DFT results

We ran RPBE on a 4-atom Au cluster on bare ZrN(100) (unreacted with the surface) (remark: the same calculation in r2SCAN+rVV10 missed its lab check; the program warned about an electronic state) and found that its energy of the heaped or upright form less the flat-lying form is 0.79 eV. When a surface Cu atom (bonded to 9 Cu, and to F of the adsorbate; 0.1 Å above the adsorbate-free surface's top heavy atom) beside intact adsorbed AlMe2F on bare Cu(111) surface (coverage 1.14 per nm²) is calculated with RPBE ΔSCF on r2SCAN+rVV10 geometries (remark: its lab check passed, but had no case like this), the Cu 2p3/2 core-level binding energy (CLBE, Fermi-level reference, aligned to one measured peak) is 932.46 eV and the Cu 2p3/2 chemical shift referenced to the substrate's own Cu 2p3/2 line is -0.35 eV. We ran r2SCAN with HSE06 band edges on a palladium interstitial defect (Pdᵢ) in ferroelectric orthorhombic hafnium oxide (remark: a further charge may be stable; a lower state may be missing) and found that its highest stable charge state is 4 e and its lowest stable charge state is -4 e. We ran r2SCAN+rVV10//rev-vdW-DF2 on Al(CH3)2Br adsorbed on Mo(111) (remark: the same calculation in rev-vdW-DF2 missed its lab check on binding energies) and found that its adsorption free energy in the harmonic approximation at 200 °C and 10 Pa is -2.44 eV, its adsorption free energy in the harmonic approximation at 300 °C and 10 Pa is -2.14 eV and its adsorption free energy in the harmonic approximation at 400 °C and 10 Pa is -1.85 eV.